Simulation summary

We ran DD-PBE0 on HSE06 geometries on the point defect O_{As} in zinc blende GaAs (charge 0, spin 1/2, about C3v symmetry, nucleus: As with 4 Ga at 2.45 to 2.51 Å, 4.57 Å from the atom with the most spin, mean of 6 alike) (remark: this charge is never the stable one; the isotropic part lacks core polarization) and found that its ⁷⁵As isotropic hfcc is 4.82 MHz and its ⁷⁵As dipolar hyperfine coupling A_dip (A∥ = A_iso + 2A_dip) is 2.32 MHz.
We ran PBEsol on HSE06 geometries on a nearest-neighbor Pt_{Si}–As_{Si} pair in Si-I (charge -1, spin 1, about C3v symmetry, nucleus: As with 3 Si at 2.37 Å and 1 Pt at 2.42 Å, part of the defect, 2.42 Å from the atom with the most spin) (remark: the ground state is unsure; sensitive to the k-mesh; the isotropic part lacks core polarization; in a test radical the isotropic part was over 25% off the all-electron value) and found that its ⁷⁵As isotropic hfcc is -17.8 MHz and its ⁷⁵As dipolar hyperfine coupling A_dip (A∥ = A_iso + 2A_dip) is -0.65 MHz.
We ran r2SCAN on HSE06 geometries on the point defect As_{Si} in beta-Si3N4 (charge 0, spin 1/2, about Cs symmetry, nucleus: As with 4 N at 1.84 to 1.93 Å, part of the defect and with the most spin) (remark: this charge is never the stable one; the isotropic part lacks core polarization; in a test radical the isotropic part was over 25% off the all-electron value) and found that its ⁷⁵As isotropic hfcc is 4964 MHz and its ⁷⁵As dipolar hyperfine coupling A_dip (A∥ = A_iso + 2A_dip) is 52.3 MHz.
When Al on Si's site next to As on Si's site in alpha-quartz SiO2 in P3221 (charge -1, spin 1/2, about C1 symmetry, nucleus: As with 4 O at 1.69 to 1.85 Å, part of the defect and with the most spin) is calculated with DD-PBE0 on HSE06 geometries (remark: this charge is never the stable one; the isotropic part lacks core polarization), the ⁷⁵As isotropic hfcc is 4172 MHz and the ⁷⁵As dipolar hyperfine coupling A_dip (A∥ = A_iso + 2A_dip) is 105 MHz.